Simulation summary

beta-Si3N4 (P63/m), C on N's site next to P on Si's site, charge +1, spin 1/2, on the N site with 3 Si at a mean 1.73 Å, about Cs symmetry, nucleus: C with 1 P at 1.74 Å and 2 Si at 1.84 to 1.85 Å, part of the defect and with the most spin
functional: r2SCAN on HSE06 geometries
net spin on the atom (in its Voronoi cell): 0.693 electrons

gaseous acac, name: the neutral radical of the acetylacetonato ligand
functional: PBE0-D3(BJ)//ωB97X-D3(BJ)
remark: not checked against measurements
vertical ionization energy: 9.45 eV
adiabatic ionization energy (the cation is rearranged): 8.37 eV
vertical electron affinity: 2.43 eV
anion vertical detachment energy: 2.92 eV

*CH3CH + *O → *CH2CH + *OH on Pt(111)
functional: RPBE//rev-vdW-DF2
remark: not checked against measurements
reaction energy (each species adsorbed separately): -0.14 eV

diamond-cubic Ge (Fd-3m), vacancy of Ge, net spin 1 μB at charge -3 and 0 μB at charge -4
functional: DD-r2SCAN
remark: one charge would lose its carrier to a band
transition level above valence band (-3/-4): 0.73 eV
transition level below conduction band (-3/-4): -0.02 eV

process MoH2F2(g) + e⁻ → MoH2F⁺(g, rearranged) + F(g) + 2e⁻
functional: B2GP-PLYP-D3(BJ)//ωB97X-D3(BJ)
remark: not checked against measurements; a ground state's spin is unsure
thermochemical threshold energy at 0 K: 13.46 eV

gaseous HfCpMe2⁺, singlet, cation of: (cyclopentadienyl)dimethylhafnium
functional: ωB97X-D3(BJ)
Hirshfeld charge on the Hf atom: 0.95 e
Hirshfeld charge on the cyclopentadienyl ligand: 0.25 e
Hirshfeld charge on each methyl ligand: -0.10 e

reaction chain-C6* → CCCCC* + C* on Al/Ni-terminated NiAl(110), chain-C6: a chain of bare carbon atoms
functional: RPBE//rev-vdW-DF2
activation barrier from the adsorbed reactant: 1.62 eV

aqueous cleavage of the Si-O bond of Si(OH)2-O in the ring Si(OH)2O(SiH2O)2 (a cluster model of strained SiO2) by HF with H3O⁺, associative route in 1 M pre-associated etchant with 3 extra explicit solvent waters
functional: r2SCAN-D4/SMD//B3LYP-D4
remark: this method missed its lab check
Gibbs energy barrier at 25 °C (largest rise from the reactants or any minimum reached first): 60.9 kJ/mol
log10 of the Eyring rate per bond in s⁻¹ (25 °C, 1 mol/L of preassociated etchant): 2.1

Si(001) with an overlayer of SiO2 (model 2), O atom (bonded to 2 Si at 1.62 to 1.73 Å with an angle of 126°; 2.3 Å from the defect's centre; 0.4 Å into the Si from the interface) at interstitial H (charge -1; 2.5 Å into the Si from the interface) in a stack
functional: PBEsol ΔSCF on HSE06 geometries
remark: atoms' shifts narrowly missed their lab check; one small model of the interface
core-level O 1s binding-energy shift (relative to the same atom without the defect): -0.97 eV
initial-state part of the O 1s shift (relative to the same atom without the defect): -0.80 eV
final-state (screening) part of the O 1s shift (relative to the same atom without the defect): -0.17 eV

2H-WS2 (P63/mmc), Au on W's site
functional: r2SCAN+rVV10 with HSE06 band edges
zero phonon line (electron capture at charge 0): 0.97 eV

reaction Mo(acac)3(g) + 9/2 HCHO(g) → Mo(s) + 9/2 C2H2(g) + 21/2 CO(g) + 21/2 H2(g), acac: acetylacetonate
functional: RPBE//rev-vdW-DF2
remark: this method missed its lab check, putting depositions too far uphill
electronic reaction energy: 19.98 eV
reaction free energy with each gas at 1 bar (200 °C): 3.49 eV
reaction free energy with each gas at 1 bar (300 °C): 0.65 eV
reaction free energy with each gas at 1 bar (400 °C): -2.20 eV

reaction Ta((CH3)3CN)(N(CH3)2)3(g) + 6 Al(CH3CH(CH2)CH3)3(g) → Al3Ta(s) + 3 Al(CH3CH(CH2)CH3)2(N(CH3)2)(g) + (CH3)3CNH2(g) + 5 CH3CH(CH3)CH3(g) + 7 CH3C(CH2)CH3(g)
functional: rev-vdW-DF2
remark: this method missed its lab check, putting depositions too far uphill
electronic reaction energy: -0.54 eV
reaction free energy with each gas at 1 bar (200 °C): -7.28 eV
reaction free energy with each gas at 1 bar (300 °C): -8.61 eV
reaction free energy with each gas at 1 bar (400 °C): -9.92 eV

Σ3 [1-10] (55-1)/(117) asymmetrical tilt grain boundary in diamond-structure silicon
functional: hybrid DFT (HSE06)
remark: not checked against measurements; may not be converged; may depend on the cell's size
work of separation: 2.60 J/m²

H interstitial in an amorphous HfO2 stack sandwiched between TaN(001) electrodes, with 4.8 more O atoms per nm², 1.8 angstrom from the electrode's outer atomic plane at interface no. 1, 8.0×10¹³ per square centimetre
functional: hybrid DFT (HSE06)
remark: one site in one model; not checked against measurements
formation energy at the electrode's Fermi level (against H2 molecules): 0.34 eV

underdense amorphous InGaZnO4 of density 5.24 g/cm³, Ga atom (bonded to 4 O; 3.07 Å from the defect) at an O vacancy (charge +2; the missing O was bonded to 2 Ga and 1 Zn; nearest metals Zn at 2.8 Å, Ga at 3.0 Å, Ga at 3.1 Å, Ga at 3.1 Å and Zn at 3.1 Å)
functional: DFT (r2SCAN)
remark: such values missed their lab check; a learned potential made the glass; includes a lasting rearrangement of the glass
quadrupole coupling C_Q of ⁷¹Ga: 22.4 MHz
field-gradient asymmetry η: 0.38

amorphous SiO2 with 4.1 OH per nm², MoOCl4 adsorbed on a full inhibitor layer of (dimethylamino)trimethylsilane (bound by SiMe3(NMe2) + H* → SiC3H9* + C2H7N; 2.8 per nm²), 1.45 nm² cell, gas at 10 Pa
functional: transition-state theory on optB88-vdW//r2SCAN+rVV10
remark: not checked against measurements; one patch of a glass that a learned potential made; the slab has a lower form; with estimated vibrations
log10 of the equilibrium fractional coverage by the intact molecule, ignoring reactions (400 °C): -8.5

amorphous oxide with a metal composition of In:Ga:Zn = 1:2:1, O atom (bonded to 1 In and 2 Ga; 3.68 Å from the defect) at an O vacancy holding one H (charge -1; as H on metal; the missing O was bonded to 3 Ga; nearest metals Ga at 1.4 Å, Zn at 2.0 Å, Ga at 2.3 Å, Zn at 3.0 Å and Ga at 3.2 Å)
functional: DFT (r2SCAN)
remark: such values missed their lab check; a learned potential made the glass; metals trap two of the electrons, and in HSE06 such forms are almost never as stable as charge +1
quadrupole coupling C_Q of ¹⁷O: 5.64 MHz
field-gradient asymmetry η: 0.53

rutile-structured TiO2, (101) film strained 25% of the way to the lattice of RuO2, space group P21/c, the ideal rutile cell's axes
functional: DFT-PBEsol
remark: the same calculation in PBEsol on the r2SCAN+rVV10 structure missed its lab check; its symmetry isn't settled
optical permittivity along a: 7.41
optical permittivity along b: 7.35
optical permittivity along c: 8.83

amorphous oxide with a metal composition of In:Ga:Zn = 4:2:3, O atom (bonded to 3 In and 1 Zn; 2.51 Å from the defect) at interstitial H (charge -1; as H on metal; nearest metals Zn at 1.6 Å, In at 2.1 Å, In at 2.9 Å, In at 3.0 Å and In at 3.1 Å)
functional: LAK on r2SCAN geometries
remark: such values missed their lab check; a learned potential made the glass; usually not the lowest form at this charge
quadrupole coupling C_Q of ¹⁷O: -3.42 MHz

Ca-doped zincblende Al0.67Sc0.33N (18.8% cation substitution) with charge-compensating vacancies on 6.25% of the N sites, stress-free, Al23Sc16Ca9N45 SQS supercell, one configuration
functional: r2SCAN+rVV10
mean Bader charge of Al: 2.46 e
mean Bader charge of Sc: 1.84 e
mean Bader charge of Ca: 1.42 e
mean Bader charge of N: -2.19 e

interstitial hydrogen close to the interface of m-HfO2(001) with amorphous SiO2, 4.7 Å deep in monoclinic HfO2 as measured from interface 1, binding 1 O when charged +1 and 3 Hf when charged -1
functional: hybrid DFT (HSE06)
remark: one site in one model; a metastable level; the H stays a proton, with its electrons on the stack's own atoms; this method missed its lab check
vertical level above valence band of monoclinic HfO2 (charge 0 to +1): 4.20 eV
relaxation energy after the vertical transition (charge 0 to +1): 1.13 eV
mass-weighted displacement ΔQ between the charge states (+1/0): 3.1 amu^½ Å

Rh-on-Rh(111) thermal ALD with (C2H5C5H4)Rh(CO)2 dosed before N2O in each cycle, doses: 10 Pa for 2 s then 100 Pa for 10 s, with 5 s purges
functional: a mean-field microkinetic model on optB88-vdW//rev-vdW-DF2 (worse than guessing on published processes)
remark: this model missed its lab check; the model has no sink for the precursor's carbon, so any that stays limits growth; unlimited, CVD-like growth from an endless supply of gas, with solid C favoured
net Rh growth per cycle (400 °C): 92 atoms/nm²

monoclinic hafnium dioxide (P21/c), carbon atom occupying an oxygen lattice site (CO), net charge +3, oxygen site of coordination number 3, defect symmetry C1
functional: PBEsol at r2SCAN's lattice
mean distance from C to 2 O neighbours (for the defect's C): 1.396 Å

Gd-doped wurtzite Al0.83Sc0.17N with Gd on 2.08% of cation sites, unstressed single-domain crystal, disorder represented by a single Al39Sc8GdN48 quasirandom cell
functional: hybrid DFT (HSE06)
remark: not checked against measurements
piezoelectric constant e33: 1.95 C/m²
piezoelectric constant e31: -0.66 C/m²
piezoelectric constant e15: -0.31 C/m²
piezoelectric constant e31,f of a clamped film: -1.54 C/m²

phosphosilicate glass with one P to eight Si (modelled as Si32P4O74), reaction P-O + HF → P-F + H-O of one molecule with one P-O bond, at the bond with the lowest transition state found
functional: rev-vdW-DF2 on r2SCAN+rVV10 geometries
remark: barely checked against measurements; the glass is a bond-switching model; probably about 0.2 eV too low, to judge by coupled cluster on molecules; a higher saddle may lie on the way; the molecule is no longer intact at the start; the H passes by way of another atom
activation barrier (from the molecule's lowest state beside the bond): 0.83 eV

reaction Ir(Me-amd)(CO)2(g) + 1/4 O2(g) → Ir(s) + CH3NC(CH3)NCH2(g) + 2 CO(g) + 1/2 H2O(g), Me-amd: N,N'-dimethylacetamidinate
functional: ωB97M(2) with measured sublimation enthalpies
remark: the same calculation in ωB97M-V missed its lab check
reaction enthalpy at 298 K: 1.29 eV

amorphous oxide with a metal composition of In:Ga:Zn = 1:3:2, O atom (bonded to 1 Ga and 3 Zn; to 4 Zn without the defect; 3.45 Å from the defect) at interstitial H (charge +1; as a hydroxyl; nearest metals Ga at 2.5 Å, Zn at 2.7 Å, In at 2.8 Å, Ga at 3.4 Å and Ga at 3.4 Å)
functional: DFT (r2SCAN)
remark: such values missed their lab check; a learned potential made the glass
quadrupole coupling C_Q of ¹⁷O: 5.04 MHz
field-gradient asymmetry η: 0.51

the first transition state in the aqueous cleavage of the Si-C bond of Si(OH)3-CH2OH (a cluster model of a low-k film, as made or after a plasma) by HF, 3 further explicit waters, etchant at 1 mol/L, associative path; at this point: Si-F forms and 3 H transfers
functional: B3LYP-D4/C-PCM
Si-C distance (bond to the leaving group): 1.896 Å
magnitude of the imaginary frequency: 266 cm-1
Si-F distance (forming bond): 1.959 Å
angle between the forming bond and the bond to the leaving group: 87 degrees

reaction of adsorbed HCOOH with adsorbed O to give adsorbed HCOO and adsorbed OH on Ru(0001) pre-covered with 11.8 O atoms per nm², lateral cell area: 1.02 nm²
functional: optB88-vdW//rev-vdW-DF2
remark: not checked against measurements
reaction energy (each species adsorbed separately): -0.14 eV

4H-carborundum, interstitial boron atom (B(i)), total spin moment of 0 μB in the +3 charge state and 1 μB in the +2 charge state, with a metastable structure in the +3 charge state
functional: HISS
remark: such values missed their lab check
emission width at 0 K (electron capture at charge +3): 0.47 eV

TiCl4 adsorbed on GaN(10-10), with one F on each top Ga and one H on each top N, coverage 1.01 per nm², reacted: split into TiFCl3 (with F from the surface, on F) and Cl (on Ga), 1 Ti-Cl bond opened
functional: RPBE-D3//r2SCAN+rVV10
remark: not checked against measurements; other products may be lower
reactive adsorption energy from the gas (negative if exothermic): -1.32 eV

AlN(0001) with 3/4 ML NH2 and 1/4 ML NH3 on the top-layer Al atoms, butanal adsorbed, in-plane cell area 1.00 nm², pressure of the gas 10 Pa
functional: transition-state theory on rev-vdW-DF2//r2SCAN+rVV10
remark: not checked against measurements; a lower, reacted state exists; the polar slab has an unscreened field
log10 of the equilibrium fractional coverage by the intact molecule, ignoring reactions (250 °C): -8.9